A (100)-oriented surface of In<sub>2</sub>Ti<sub>5</sub>Sb [I4/mmm] (6.2 Å thick layer) was studied in r²SCAN, where its ⟨d<sub>NN</sub>⟩ equals 2.858 angstrom, its slab thickness between the outermost nuclei equals 4.549 angstrom and its shortest interatomic distance d<sub>min</sub> equals 2.783 angstrom.
Within HSE, a (100)-oriented surface of SnZrO<sub>4</sub> [I-4m2] (5.9 Å thick layer) is found to have a ⟨d<sub>NN</sub>⟩ of 1.980 angstrom, a slab thickness between the outermost nuclei of 4.886 angstrom and a shortest interatomic distance d<sub>min</sub> of 1.912 angstrom.
Within r²SCAN, a (110)-oriented surface of AlRh<sub>2</sub>Mo [P4/mmm] (6.0 Å thick layer) is found to have a ⟨d<sub>NN</sub>⟩ of 2.547 angstrom, a slab thickness between the outermost nuclei of 4.429 angstrom and a shortest interatomic distance d<sub>min</sub> of 2.506 angstrom.
Within r²SCAN, a (11-20)-oriented surface of ScSb [P6<sub>3</sub>/mmc] (8.2 Å thick layer) is found to have a ⟨d<sub>NN</sub>⟩ of 2.849 angstrom, a slab thickness between the outermost nuclei of 6.621 angstrom and a shortest interatomic distance d<sub>min</sub> of 2.822 angstrom.
A nanosheet of ordered MoS<sub>1.2</sub>Se<sub>0.8</sub> [Cm] (layer number N = 1) was studied in r²SCAN+D3(BJ), where its ⟨d<sub>NN</sub>⟩ equals 2.430 angstrom, its thickness between the outermost atoms equals 3.538 angstrom, its unit-cell parameter a equals 3.225 angstrom and its cell length b equals 27.88 angstrom.
Within r²SCAN, a (11-20)-oriented surface of In<sub>2</sub>Pt<sub>4</sub>YCa [P-6m2] (6.8 Å thick layer) is found to have a ⟨d<sub>NN</sub>⟩ of 2.754 angstrom, a slab thickness between the outermost nuclei of 4.829 angstrom and a shortest interatomic distance d<sub>min</sub> of 2.679 angstrom.
A nanosheet of AuAgCl<sub>4</sub> [C2/c] (N = 2 layers) was studied in HSE06+D3, where its ⟨d<sub>NN</sub>⟩ equals 2.353 angstrom, its thickness between the outermost atoms equals 8.588 angstrom and its average interlayer distance d equals 5.591 angstrom.
Within r²SCAN, a (101)-oriented surface of Ta<sub>2</sub>La<sub>2</sub>O<sub>5</sub>Se<sub>2</sub> [I4/mmm] (8.0 Å thick layer) is found to have a ⟨d<sub>NN</sub>⟩ of 2.231 angstrom, a slab thickness between the outermost nuclei of 6.748 angstrom and a shortest interatomic distance d<sub>min</sub> of 1.889 angstrom.
Within r²SCAN, a (110)-oriented surface of AlPtFeHf [F-43m] (8.7 Å thick layer) is found to have a ⟨d<sub>NN</sub>⟩ of 2.642 angstrom, a slab thickness between the outermost nuclei of 6.737 angstrom and a shortest interatomic distance d<sub>min</sub> of 2.596 angstrom.
Within r²SCAN, the (11-20) surface of VMo2CrN4 [P-6m2] (4.1 Å film) is found to have a ⟨d<sub>NN</sub>⟩ of 1.961 angstrom, a slab thickness between the outermost nuclei of 2.718 angstrom and a shortest interatomic distance d<sub>min</sub> of 1.872 angstrom.
A (11-20)-oriented surface of CrKS<sub>2</sub> [P-3m1] (7.2 Å thick layer) was studied in r²SCAN, where its ⟨d<sub>NN</sub>⟩ equals 2.503 angstrom, its slab thickness between the outermost nuclei equals 6.522 angstrom and its shortest interatomic distance d<sub>min</sub> equals 2.268 angstrom.
Within HSE06+D3, a nanosheet of ordered ScSBr<sub>0.5</sub>I<sub>0.5</sub> [Pmm2] (layer number N = 1) is found to have a ⟨d<sub>NN</sub>⟩ of 2.628 angstrom, a thickness between the outermost atoms of 6.082 angstrom, a unit-cell parameter a of 3.828 angstrom and a cell length b of 5.065 angstrom.
Within HSE, the (110) surface of PbSn2S2Se [Cmc21] (5.7 Å film) is found to have a ⟨d<sub>NN</sub>⟩ of 2.626 angstrom, a slab thickness between the outermost nuclei of 4.230 angstrom and a shortest interatomic distance d<sub>min</sub> of 2.546 angstrom.
Within r²SCAN+rVV10, a sheet of HfMoSn3Se10 [Cm] (1 layer) is found to have a ⟨d<sub>NN</sub>⟩ of 2.635 angstrom, a thickness between the outermost atoms of 3.564 angstrom, a unit-cell parameter a of 3.706 angstrom and a cell length b of 32.64 angstrom.
Within r²SCAN+rVV10, a nanosheet of ordered GeSe<sub>0.75</sub>Te<sub>0.25</sub> [P2<sub>1</sub>/m] (layer number N = 1) is found to have a ⟨d<sub>NN</sub>⟩ of 2.551 angstrom, a thickness between the outermost atoms of 2.782 angstrom and a unit-cell parameter a of 3.932 angstrom.
Within r²SCAN, the (11-20) surface of TiIrPt [P63/mmc] (8.7 Å film) is found to have a ⟨d<sub>NN</sub>⟩ of 2.537 angstrom, a slab thickness between the outermost nuclei of 6.716 angstrom and a shortest interatomic distance d<sub>min</sub> of 2.458 angstrom.
A (10-11)-oriented surface of Bi<sub>3</sub>SnAu<sub>3</sub> [R-3] (13.6 Å thick layer) was studied in GGA-PBEsol, where its ⟨d<sub>NN</sub>⟩ equals 2.809 angstrom, its slab thickness between the outermost nuclei equals 11.40 angstrom and its shortest interatomic distance d<sub>min</sub> equals 2.746 angstrom.
Within r²SCAN, a (10-11)-oriented surface of Sn<sub>4</sub>CuCo<sub>2</sub> [R-3m] (7.0 Å thick layer) is found to have a ⟨d<sub>NN</sub>⟩ of 2.555 angstrom, a slab thickness between the outermost nuclei of 5.426 angstrom and a shortest interatomic distance d<sub>min</sub> of 2.478 angstrom.
A (100)-oriented surface of Ag<sub>2</sub>Ca<sub>3</sub> [P4/mbm] (8.0 Å thick layer) was studied in r²SCAN, where its ⟨d<sub>NN</sub>⟩ equals 2.938 angstrom, its slab thickness between the outermost nuclei equals 6.521 angstrom and its shortest interatomic distance d<sub>min</sub> equals 2.755 angstrom.
A (110)-oriented surface of Ga [Cmcm] (15.7 Å thick layer) was studied in GGA-PBEsol, where its ⟨d<sub>NN</sub>⟩ equals 2.681 angstrom, its slab thickness between the outermost nuclei equals 12.72 angstrom and its shortest interatomic distance d<sub>min</sub> equals 2.649 angstrom.
The (100) surface of NbAs2 [C2/m] (12.2 Å film) was studied in r²SCAN, where its ⟨d<sub>NN</sub>⟩ equals 2.619 angstrom, its slab thickness between the outermost nuclei equals 10.71 angstrom and its shortest interatomic distance d<sub>min</sub> equals 2.538 angstrom.
Within r²SCAN, a (010)-oriented surface of Ga<sub>2</sub>Sr<sub>2</sub>Ge [C2/m] (4.2 Å thick layer) is found to have a ⟨d<sub>NN</sub>⟩ of 2.764 angstrom, a slab thickness between the outermost nuclei of 3.053 angstrom and a shortest interatomic distance d<sub>min</sub> of 2.421 angstrom.
Within r²SCAN, a (101)-oriented surface of ScSrAs [P4/nmm] (11.6 Å thick layer) is found to have a ⟨d<sub>NN</sub>⟩ of 2.879 angstrom, a slab thickness between the outermost nuclei of 11.00 angstrom and a shortest interatomic distance d<sub>min</sub> of 2.627 angstrom.
A (001)-oriented surface of Ru<sub>4</sub>YP<sub>2</sub> [P4<sub>2</sub>/mnm] (7.5 Å thick layer) was studied in r²SCAN, where its ⟨d<sub>NN</sub>⟩ equals 2.414 angstrom, its slab thickness between the outermost nuclei equals 5.686 angstrom and its shortest interatomic distance d<sub>min</sub> equals 2.321 angstrom.
The (100) surface of WPd8 [I4/mmm] (8.2 Å film) was studied in r²SCAN, where its ⟨d<sub>NN</sub>⟩ equals 2.670 angstrom, its slab thickness between the outermost nuclei equals 6.820 angstrom and its shortest interatomic distance d<sub>min</sub> equals 2.637 angstrom.
Within r²SCAN, the (10-10) surface of ZrPtSi [P-62m] (3.8 Å film) is found to have a ⟨d<sub>NN</sub>⟩ of 2.550 angstrom, a slab thickness between the outermost nuclei of 2.335 angstrom and a shortest interatomic distance d<sub>min</sub> of 2.430 angstrom.
Within r²SCAN, a (101)-oriented surface of Cu<sub>2</sub>NbZr<sub>3</sub> [P4/mmm] (9.3 Å thick layer) is found to have a ⟨d<sub>NN</sub>⟩ of 2.754 angstrom, a slab thickness between the outermost nuclei of 8.228 angstrom and a shortest interatomic distance d<sub>min</sub> of 2.702 angstrom.
A (100)-oriented surface of Ge<sub>2</sub>C [I-4m2] (7.0 Å thick layer) was studied in r²SCAN, where its ⟨d<sub>NN</sub>⟩ equals 2.031 angstrom, its slab thickness between the outermost nuclei equals 5.832 angstrom and its shortest interatomic distance d<sub>min</sub> equals 1.927 angstrom.
Within r²SCAN, the (100) surface of BaPdSi3 [I4mm] (6.6 Å film) is found to have a ⟨d<sub>NN</sub>⟩ of 2.628 angstrom, a slab thickness between the outermost nuclei of 4.731 angstrom and a shortest interatomic distance d<sub>min</sub> of 2.375 angstrom.
Within GGA-PBEsol, a (100)-oriented surface of Cu<sub>2</sub>Ni<sub>3</sub>Co [Pmn2<sub>1</sub>] (4.9 Å thick layer) is found to have a ⟨d<sub>NN</sub>⟩ of 2.361 angstrom, a slab thickness between the outermost nuclei of 3.630 angstrom and a shortest interatomic distance d<sub>min</sub> of 2.290 angstrom.
The (010) surface of MnB4 [Pnnm] (16.0 Å film) was studied in GGA-PBEsol, where its ⟨d<sub>NN</sub>⟩ equals 1.756 angstrom, its slab thickness between the outermost nuclei equals 15.35 angstrom and its shortest interatomic distance d<sub>min</sub> equals 1.623 angstrom.
Within r²SCAN, a (111)-oriented surface of L1₂-ordered AgPd<sub>3</sub> (4.5 Å thick layer) is found to have a ⟨d<sub>NN</sub>⟩ of 2.746 angstrom, a slab thickness between the outermost nuclei of 2.521 angstrom and a shortest interatomic distance d<sub>min</sub> of 2.728 angstrom.